{"formula": "Fe-Al compound Fe5Al6", "sg": "Immm", "case": "(114) face", "xc": "DFT (r2SCAN)", "E_surf [J m⁻²]": 1.9}
{"formula": "BaGdO2 (barium gadolinium oxide)", "sg": "R-3m", "case": "(10-11) face", "xc": "DFT (r2SCAN)", "E_surf [J m⁻²]": 0.6}
{"formula": "Fe-Co-Ga compound Fe7Co4Ga", "sg": "P4/mmm", "case": "(100) face", "xc": "DFT (r2SCAN)", "E_surf [J m⁻²]": 2.5}
{"formula": "Zr2AuSb3 (zirconium gold antimonide)", "sg": "P-4m2", "case": "(112) face", "xc": "DFT (r2SCAN)", "E_surf [J m⁻²]": 1.0}
{"formula": "BiCl2O2Tb", "sg": "P4mm", "case": "(103) face", "xc": "r2SCAN+rVV10", "E_surf [J m⁻²]": 0.8}
{"formula": "YRhO3 (yttrium rhodium oxide)", "sg": "Pnma", "case": "(021) face", "xc": "DFT (PBEsol)", "E_surf [J m⁻²]": 1.8}
{"formula": "TiV2O6 (titanium vanadium oxide)", "sg": "Cm", "case": "(101) face", "xc": "r2SCAN+U", "E_surf [J m⁻²]": 0.8}
{"formula": "Ba-Pd-Bi compound BaPd2Bi2", "sg": "P2_1/m", "case": "(010) face", "xc": "DFT (r2SCAN)", "E_surf [J m⁻²]": 0.7}
{"formula": "Gd-Pt compound Gd3Pt5", "sg": "P-62m", "case": "(20-21) face", "xc": "r2SCAN+rVV10", "E_surf [J m⁻²]": 1.7}
{"formula": "ordered In0.5Al0.5N", "sg": "Pna2_1", "case": "(120) face", "xc": "r2SCAN+rVV10", "E_surf [J m⁻²]": 2.1}
{"formula": "MgRhSi (magnesium rhodium silicide)", "sg": "Pnma", "case": "(101) face", "xc": "DFT (r2SCAN)", "E_surf [J m⁻²]": 1.3}
{"formula": "Ru-Rh compound RuRh", "sg": "Pmma", "case": "(102) face", "xc": "DFT (r2SCAN)", "E_surf [J m⁻²]": 2.7}
{"formula": "MgHgO2", "sg": "R-3m", "case": "(10-11) surface", "xc": "r2SCAN+rVV10", "E_surf [J m⁻²]": 0.9}
{"formula": "ordered FeGa0.25Al0.75", "sg": "I4/mmm", "case": "(101) face", "xc": "DFT (r2SCAN)", "E_surf [J m⁻²]": 1.7}
{"formula": "Ti-Ni-Be compound Ti2Ni3Be", "sg": "P6_3/mmc", "case": "(20-23) face", "xc": "DFT (r2SCAN)", "E_surf [J m⁻²]": 2.4}
{"formula": "Sr2CaO3 (strontium calcium oxide)", "sg": "P-3m1", "case": "(10-12) face", "xc": "r2SCAN+rVV10", "E_surf [J m⁻²]": 0.8}
{"formula": "InTe2", "sg": "Cmcm", "case": "(010) surface", "xc": "r2SCAN+rVV10", "E_surf [J m⁻²]": 0.5}
{"formula": "GdPd2O4 (gadolinium palladium oxide)", "sg": "I4_1/a", "case": "(112) face", "xc": "DFT (r2SCAN)", "E_surf [J m⁻²]": 1.6}
{"formula": "Cs6BaBr8 (cesium barium bromide)", "sg": "R-3", "case": "(0001) face", "xc": "r2SCAN+rVV10", "E_surf [J m⁻²]": 0.1}
{"formula": "Rh2Si (rhodium silicide)", "sg": "I4/mcm", "case": "(312) face", "xc": "DFT (r2SCAN)", "E_surf [J m⁻²]": 2.0}
{"formula": "SnGe2Si", "sg": "I-42d", "case": "(110) surface", "xc": "DFT (PBEsol)", "E_surf [J m⁻²]": 1.0}
{"formula": "La3MoO6 (lanthanum molybdenum oxide)", "sg": "R-3", "case": "(21-31) face", "xc": "r2SCAN+U", "E_surf [J m⁻²]": 1.0}
{"formula": "Ti3CuN (titanium copper nitride)", "sg": "Cmcm", "case": "(011) face", "xc": "DFT (r2SCAN)", "E_surf [J m⁻²]": 2.2}
{"formula": "TiVIr2", "sg": "Cmcm", "case": "(221) surface", "xc": "DFT (r2SCAN)", "E_surf [J m⁻²]": 2.4}